First-principles data

We ran r2SCAN on the (100) surface of Ca3Mo2O7 [Cmc21] and found that its ionisation energy is 2.06 eV.

When cubic calcium metal [Im-3m] is calculated with phonons alone in r2SCAN, at 300 K, the 300 K mean free path of conduction electrons is 15.7 nm and the phonon-limited electrical resistivity at 300 K (r2SCAN, including any spin-orbit correction) is 9.06 uOhm cm.

We ran r2SCAN on the (100) surface of Ca4Hf4O11 [Pm] and found that its surface energy γ is 1.37 J/m^2.

We ran r2SCAN on tetragonal Y₃Si₆N₁₁ [P4bm] and found that its magnetization M is 0.00 μB/atom.

We ran HSE06+D3 on Sc2CI2 [R-3m] and found that its theoretical bandgap is 0.56 eV.

We ran r2SCAN on HfReSi [P-62m] and found that its electrical resistivity of a square nanowire 8 nm wide at 300 K (r2SCAN) is 39.0 uOhm cm.

We ran r2SCAN on trigonal CoCuAl₃ intermetallic [P3m1] and found that its bulk elastic modulus is 136 GPa.

When orthorhombic scandium titanium nitride Sc₂TiN₂ [Immm] is calculated with r2SCAN, the formation energy from the elements is -1.64 eV/atom.

When hexagonal Sr₃(BO₃)As [P6₃/mmc] is calculated with r2SCAN+rVV10, the shear elastic modulus is 42 GPa and the modulus of elasticity is 103 GPa.

When trigonal germanium(IV) selenide [P-3m1] is calculated with optB86b-vdW, the volume per atom is 23.0 A^3/atom.

We ran r2SCAN on monoclinic ordered Ba₀.₂Sr₀.₈O [C2/m] and found that its largest principal value of the r2SCAN BTE lattice thermal conductivity tensor at 300 K is 5.01 W m⁻¹ K⁻¹.

When BeSnP2 [I-42d] (temperature: 300, grain: 20, mass of: Be, mass: 24.3) is calculated with Boltzmann equation in r2SCAN, with Be's mass set to 24.3, the average lattice thermal conductivity at 300 K for a grain size of 20 nm (BTE, r2SCAN, atomic mass of one element modified) is 3.99 W m⁻¹ K⁻¹.

When a (111)-oriented monoclinic strontium calcium molybdenum oxide Sr₂CaMoO₆ surface [P2₁/c] is calculated with r2SCAN, the surface energy γ is 1.03 J/m^2.

We ran Boltzmann equation in r2SCAN, with Li's mass set to 64 on Suzuki phase Li₆MgBr₈ (temperature: 300, mass of: Li, mass: 64.0) and found that its average phonon linewidth-to-frequency ratio at 300 K from the r2SCAN Boltzmann transport equation with the mass of one element modified is 15.7 %.

When orthorhombic yttrium beryllium oxide Y₂BeO₄ [Pnma] is calculated with DD-r2SCANH with spin-orbit coupling, the theoretical bandgap is 7.10 eV.

We ran r2SCAN on V6Fe7 [R-3m] and found that its site magnetic moment (max.) is 2.28 μB, its magnetization is 0.57 T, its magnitude of the spin polarization at the Fermi level is 24 % and its energy by which FM order is favored over the best competing order is -13 meV per magnetic atom.

We ran full matrix elements in PBEsol, on HSE06's bands on monoclinic Cd₃Se₂S [Cc] and found that its full-matrix-element electron mobility is 740 cm²/(V s) and its full-matrix-element hole mobility is 50 cm²/(V s).

When tetragonal ordered MgTe₀.₅Se₀.₅ [P-4m2] is calculated with r2SCAN+rVV10, the shear elastic modulus is 15 GPa and the modulus of elasticity is 40 GPa.

We ran r2SCAN on pyrochlore yttrium hafnate [Fd-3m] and found that its effective electron mass m_n* in the direction of lowest mass is 0.72 m_e, its m*_e along the heaviest axis is 0.72 m_e, its interband spacing to the next-higher band at the electron band edge is 1.75 eV, its closest approach in energy of the next band to the lowest conduction band in the vicinity of the CBM is 1.59 eV, its splitting between the spin-up and spin-down conduction band minima is 0.00 eV and its effective hole mass m_h* along the direction of smallest mass is 1.38 m_e.

We ran r2SCAN+rVV10 on tetragonal lithium magnesium gallium selenide LiMg₂GaSe₄ [I-42m] and found that its theoretical density is 3.72 g cm⁻³, its formation energy ΔE_cp relative to the most competing phases is 20 meV atom⁻¹ and its E_coh per atom is 3.62 eV/atom.

We ran r2SCAN+rVV10 on LaSbS3 [P21/c] and found that its theoretical density is 4.61 g cm⁻³, its formation energy ΔE_cp relative to the most competing phases is 37 meV atom⁻¹ and its E_coh per atom is 4.63 eV/atom.

When monoclinic europium tin iodide EuSnI₄ [P2/c] is calculated with r2SCAN, the volume per atom is 44.7 A^3/atom.

We ran Boltzmann equation in r2SCAN on tetragonal ordered Cd₀.₂Zn₀.₈O [I-4m2] and found that its relative coherence contribution to the lattice thermal conductivity at 300 K (BTE, r2SCAN) is 1.49 %, its κ_ph anisotropy ratio (max/min, 300 K, r2SCAN-BTE) is 2.23, its smallest eigenvalue of the κ_L tensor at 300 K (r2SCAN-BTE) is 8.51 W m⁻¹ K⁻¹, its ⟨Γ/ω⟩ (phonon BTE, r2SCAN, 300 K) is 0.95 % and its directionally averaged lattice contribution to the thermal conductivity at 300 K (DFT, r2SCAN) is 15.49 W m⁻¹ K⁻¹.

When L21 Ru₂CrSn is calculated with r2SCAN, the LSPR quality factor −ε′/ε″ (λ = 633 nm) is 0.00, the reflectance (633 nm) is 59 % and the CIELAB a* − b* is -1.1.